Calculated properties

Ag5VF8 (C2)
functional: PBE+U
heat of formation: -1.77 eV atom⁻¹